DFT results

At the GGA-PBEsol level, the Ni2Cu5 (100) surface (space group C2/m) (t_film = 8.2 Å) shows a ⟨dNN⟩ of 2.436 angstrom, a vertical distance between the film's topmost and bottommost nuclei of 7.473 angstrom and a shortest interatomic contact of 2.385 angstrom.

At the GGA-PBE level, a (111)-oriented film of LaBi3 (roughly 9 Å in thickness, outermost Bi sites occupied by Pb) shows a ⟨dNN⟩ of 3.366 angstrom, a vertical height h between the lowest and highest atoms of 5.858 angstrom and a minimum distance d_min from a substitution site to any atom in the rest of the slab of 3.551 angstrom.

According to GGA-PBE, a two-dimensional crystal of SnPbGe6S3Se5 has a ⟨dNN⟩ of 2.537 angstrom, a vertical height h between the lowest and highest atoms of 8.634 angstrom, a lattice parameter along the a axis of 3.966 angstrom, a length of lattice vector b of 8.706 angstrom, an average bond length from Sn to its 3 closest atoms of 2.776 angstrom and an average bond length from Pb to its 3 closest atoms of 2.807 angstrom.

According to GGA-PBE, the (11-20) surface plane of moncheite (PtTe2) (t_film = 8.1 Å) has a ⟨dNN⟩ of 2.636 angstrom, a vertical distance between the film's topmost and bottommost nuclei of 6.228 angstrom and a shortest interatomic contact of 2.608 angstrom.

At the GGA-PBEsol level, the In6As3SbP2 (10-10) surface (space group P31m) (t_film = 12.9 Å) shows a ⟨dNN⟩ of 2.579 angstrom, a vertical distance between the film's topmost and bottommost nuclei of 11.32 angstrom and a shortest interatomic contact of 2.490 angstrom.

According to PBE+D3(BJ), a two-dimensional crystal of BiInSe2Te (space group R3m) (2 layers thick) has a ⟨dNN⟩ of 2.876 angstrom, a vertical height h between the lowest and highest atoms of 16.28 angstrom and an average interlayer spacing of 9.508 angstrom.

At the GGA-PBEsol level, the CoNiGe2Si2 (11-20) surface (space group R3m) (t_film = 5.8 Å) shows a ⟨dNN⟩ of 2.336 angstrom, a vertical distance between the film's topmost and bottommost nuclei of 4.143 angstrom and a shortest interatomic contact of 2.296 angstrom.

At the GGA-PBEsol level, the rock-salt SrTe (110) surface (space group Fm-3m) (t_film = 11.7 Å) shows a ⟨dNN⟩ of 3.245 angstrom, a vertical distance between the film's topmost and bottommost nuclei of 9.459 angstrom and a shortest interatomic contact of 3.185 angstrom.

At the GGA-PBEsol level, the (100) surface of α-cristobalite SiO2 (space group P43212) (7.5 Å film) shows a ⟨dNN⟩ of 1.622 angstrom, a vertical distance between the film's topmost and bottommost nuclei of 4.572 angstrom and a shortest interatomic contact of 1.616 angstrom.

At the r²SCAN level, the 3C-AlN (110) surface (t_film = 12.4 Å) shows a ⟨dNN⟩ of 1.854 angstrom, a vertical distance between the film's topmost and bottommost nuclei of 10.77 angstrom and a shortest interatomic contact of 1.779 angstrom.

At the GGA-PBEsol level, the (10-10) surface of wurtzite ZnS (space group P63mc) (13.1 Å film) shows a ⟨dNN⟩ of 2.279 angstrom, a vertical distance between the film's topmost and bottommost nuclei of 11.26 angstrom and a shortest interatomic contact of 2.197 angstrom.

At the GGA-PBEsol level, the Si3C (11-20) surface (space group R3m) (t_film = 8.2 Å) shows a ⟨dNN⟩ of 1.995 angstrom, a vertical distance between the film's topmost and bottommost nuclei of 7.999 angstrom and a shortest interatomic contact of 1.823 angstrom.

At the LDA level, the Co3Pd4 (100) surface (space group C2/m) (t_film = 15.7 Å) shows a ⟨dNN⟩ of 2.490 angstrom, a vertical distance between the film's topmost and bottommost nuclei of 14.68 angstrom and a shortest interatomic contact of 2.454 angstrom.

According to GGA-PBEsol, the CsSi (001) surface (space group Cmcm) (t_film = 7.8 Å) has a ⟨dNN⟩ of 2.987 angstrom, a vertical distance between the film's topmost and bottommost nuclei of 7.391 angstrom and a shortest interatomic contact of 2.199 angstrom.

According to GGA-PBEsol, the ordered Sn0.8Ge0.2Se0.2Te0.8 (11-20) surface (space group R3m) (t_film = 8.7 Å) has a ⟨dNN⟩ of 2.854 angstrom, a vertical distance between the film's topmost and bottommost nuclei of 6.823 angstrom and a shortest interatomic contact of 2.558 angstrom.

According to GGA-PBEsol, the (001) surface of rock-salt NaF (space group Fm-3m) (6.9 Å film) has a ⟨dNN⟩ of 2.309 angstrom, a vertical distance between the film's topmost and bottommost nuclei of 4.645 angstrom and a shortest interatomic contact of 2.302 angstrom.

According to rev-vdW-DF2, a two-dimensional crystal of TlF-I (space group P4/nmm) (4 layers thick) has a ⟨dNN⟩ of 2.471 angstrom.

According to GGA-PBE, the fluorite-type NiSi2 (111) surface (t_film = 15.7 Å) has a ⟨dNN⟩ of 2.340 angstrom, a vertical distance between the film's topmost and bottommost nuclei of 13.93 angstrom and a shortest interatomic contact of 2.319 angstrom.

At the GGA-PBE level, the MoPAs (110) surface (space group Cmc21) (t_film = 12.4 Å) shows a ⟨dNN⟩ of 2.377 angstrom, a vertical distance between the film's topmost and bottommost nuclei of 11.73 angstrom and a shortest interatomic contact of 2.321 angstrom.

According to GGA-PBEsol, the (0001) surface of beta-Si3N4 (space group P63/m) (4.4 Å film) has a ⟨dNN⟩ of 1.669 angstrom, a vertical distance between the film's topmost and bottommost nuclei of 3.615 angstrom and a shortest interatomic contact of 1.612 angstrom.

According to GGA-PBEsol, the (001) surface of CrB-type ScSi (space group Cmcm) (12.7 Å film) has a ⟨dNN⟩ of 2.567 angstrom, a vertical distance between the film's topmost and bottommost nuclei of 11.19 angstrom and a shortest interatomic contact of 2.362 angstrom.

According to GGA-PBEsol, the (010) surface of Ta2O5 (space group Pmmn) (19.5 Å film) has a ⟨dNN⟩ of 1.932 angstrom, a vertical distance between the film's topmost and bottommost nuclei of 17.52 angstrom and a shortest interatomic contact of 1.880 angstrom.

According to PBE+D3(BJ), a sheet of 1T-SnSe2 (space group P-3m1) (2 layers) has a ⟨dNN⟩ of 2.729 angstrom, a vertical height h between the lowest and highest atoms of 9.200 angstrom and an average interlayer spacing of 6.005 angstrom.

According to GGA-PBEsol, the BaCr2As2 (101) surface (space group I4/mmm) (t_film = 3.8 Å) (remark: not the ground state) has a ⟨dNN⟩ of 2.575 angstrom, a vertical distance between the film's topmost and bottommost nuclei of 2.516 angstrom and a shortest interatomic contact of 2.415 angstrom.

At the GGA-PBE level, the CoAg (11-20) surface (space group R-3m) (t_film = 8.1 Å) shows a ⟨dNN⟩ of 2.506 angstrom, a vertical distance between the film's topmost and bottommost nuclei of 7.123 angstrom and a shortest interatomic contact of 2.286 angstrom.

According to PBE+D3(BJ), a two-dimensional crystal of ordered InSe0.75S0.25 (space group Cm) (1L nanosheet) has a ⟨dNN⟩ of 2.610 angstrom, a vertical height h between the lowest and highest atoms of 5.429 angstrom, a lattice parameter along the a axis of 3.975 angstrom and a length of lattice vector b of 6.879 angstrom.

At the GGA-PBE level, the D03-ordered Fe3Co (110) surface (t_film = 8.0 Å) shows a ⟨dNN⟩ of 2.433 angstrom, a vertical distance between the film's topmost and bottommost nuclei of 6.122 angstrom and a shortest interatomic contact of 2.393 angstrom.

According to GGA-PBEsol, the rock-salt LuSe (110) surface (space group Fm-3m) (t_film = 7.8 Å) has a ⟨dNN⟩ of 2.739 angstrom, a vertical distance between the film's topmost and bottommost nuclei of 6.133 angstrom and a shortest interatomic contact of 2.694 angstrom.

According to GGA-PBEsol, the rock-salt ScP (001) surface (t_film = 5.3 Å) has a ⟨dNN⟩ of 2.601 angstrom, a vertical distance between the film's topmost and bottommost nuclei of 2.809 angstrom and a shortest interatomic contact of 2.601 angstrom.

According to GGA-PBEsol, the RuCoSi2 (100) surface (space group P21) (t_film = 9.1 Å) has a ⟨dNN⟩ of 2.307 angstrom, a vertical distance between the film's topmost and bottommost nuclei of 7.960 angstrom and a shortest interatomic contact of 2.287 angstrom.

At the GGA-PBEsol level, the (110) surface of tetragonal SiS2 (space group I-42d) (9.5 Å film) shows a ⟨dNN⟩ of 2.084 angstrom, a vertical distance between the film's topmost and bottommost nuclei of 9.330 angstrom and a shortest interatomic contact of 1.947 angstrom.

According to r²SCAN, the SrSnS2 (010) surface (space group P21/c) (t_film = 17.5 Å) has a ⟨dNN⟩ of 2.686 angstrom, a vertical distance between the film's topmost and bottommost nuclei of 14.81 angstrom and a shortest interatomic contact of 2.559 angstrom.